According to DFT-r2SCAN, F-43m AlAs containing 3.4×10²⁰ cm⁻³ of Ge_Al defects (1.56% of Al sites) (periodic neutral impurities, r2SCAN lattice of the undoped host, spin-orbit coupling neglected) (remark: not checked against measurements) has a net magnetisation per impurity atom of 0.63 μ_B, a Ge magnetic moment of 0.10 μ_B and a magnetic moment on the ligands of Ge of 0.16 μ_B.
According to HSE06 on r2SCAN geometries, an O atom (bonded to 1 In and 3 Zn at 1.96 to 2.22 Å) in a-InZnO (In:Zn = 1:3) (undefected host, quenched structure no. 5) (remark: such values missed their lab check; a learned potential made the glass; the sign means little, as η is near 1) has a ¹⁷O quadrupolar coupling constant C_Q of -1.93 MHz.
At the DFT-PBEsol level, polar orthorhombic (Pca21) HfO2 with La on 6.25% of the cation sites and compensating vacancies on 1.56% of the O sites ((111) thin film, in-plane biaxial strain -3%, one Hf30La2O63 quasirandom supercell, homogeneous ferroelectric switching along the Pbcm path in which O²⁻ penetrates the cation planes) (remark: not checked against measurements) shows a ΔEsw (switching barrier) of 129.7 meV per formula unit, a relative energy of the reversed state (initial state = 0, dopants not redistributed) of 16.4 meV per formula unit and a ½ΔP on switching, c-axis component of 63.9 μC cm⁻².
At the rev-vdW-DF2 level, the band of the umbrella of CH3 bonded to C (3 modes per cell) at the reacting site before the step O-H* + O-SiH2(NHtBu)* → (O)2SiH2* + tBuNH2 (earlier: SiH2(NHtBu)2 binds at O-H and loses NHtBu as tBuNH2) on amorphous InGaZnO4 with 6.9 OH per nm² (1.2 nm² cell) (remark: such values missed their lab check in r2SCAN+rVV10; one small patch, and a learned potential made the glass) shows a harmonic vibrational frequency (intensity-weighted average) of 1356 cm^-1.
According to DFT-r2SCAN, one additional H atom incorporated in an amorphous TaC matrix (mean over sampled cells, zero-point vibrations neglected) (remark: not checked against measurements; for H in metallic glasses such barriers are mostly above the measured ones; a learned potential made the glass) has a per-atom permeation barrier relative to gaseous H2 of 1.16 eV.
According to ωB97X-D3(BJ), the gas-phase proton-transfer reaction Mo(NH2)2F4 + NH3 → Mo(NH2)3F3 + HF has a molar activation entropy from infinitely separated reactants along the singlet reaction path at 1 bar and 298 K of -160.5 J/(mol K) and a ΔE_ZPE (singlet TS minus separated reactants) of 3.7 kJ/mol.
At the DD-PBE0 on HSE06 geometries level, a complex of Sr at the Zr position and an O vacancy defect in baddeleyite (ZrO2) (charge -1, spin 1/2, on the O site with 3 Zr at a mean 2.09 Å, about C1 symmetry, nucleus: O with 3 Zr at 2.07 to 2.15 Å, 2.15 Å from the atom with the most spin) shows an isotropic ¹⁷O hyperfine constant A_iso of -5.96 MHz, a ¹⁷O anisotropic hfi parameter (A∥ − a)/2 of -2.38 MHz and a Voronoi spin population of the atom of 0.036 electrons.
At the HSE06 on r2SCAN geometries level, an O atom (bonded to 4 Zn at 1.88 to 2.02 Å) (the lower in coupling of 2 such) in amorphous In-Zn oxide (In:Zn = 1:5) (defect-free, quenched sample 6) (remark: such values missed their lab check; a learned potential made the glass; the sign means little, as η is near 1) shows a ¹⁷O quadrupolar coupling constant C_Q of -2.26 MHz.